r2SCAN predicts that W12RuAl7O48 (P1) (remark: the magnetic order is undecided) has a net magnetization of 0.01 μ_B/atom. r²SCAN+rVV10 gives Bi3Sb (11-20) (R3m) (remark: perhaps lowered by a distortion) a surface energy of 0.56 J m-2.